## MgGe2S2Se in Immm
r2SCAN meta-GGA results
remark: without LO-TO splitting
highest Γ-point phonon frequency: 229 1/cm

## Ti3SSe3Te2 in P3m1
HSE12s+SOC results
average DOS within approximately ±0.2 eV of the Fermi level: 0.252 states/eV per atom